First-principles data

We ran r2SCAN with HSE06 band edges on interstitial H in PtN2 (space group Pa-3) (in the growth that favours it most) and found that its formation energy for E_F in the middle of the band gap is 3.32 eV.

When a Li_Sr center in double perovskite NbDySr2O6 (at the chemical potential limit most favorable to the defect) is calculated with r2SCAN with HSE06 band edges, the formation energy for E_F in the middle of the band gap is 0.75 eV.

We ran r2SCAN+rVV10 with HSE06 band edges on a Rb_i center in orthorhombic Pd3Rb2Se4 (space group Fddd, orthorhombic) (at the chemical potential limit most favorable to the defect) (remark: further charges may be stable) and found that its formation energy for E_F in the middle of the band gap is 2.44 eV.

We ran r2SCAN with HSE06 band edges on Zr on Sc's site in BaPr2Sc2O7 (space group P42/mnm) (in the growth that favours it most) (remark: further charges may be stable) and found that its formation energy for E_F in the middle of the band gap is -1.47 eV.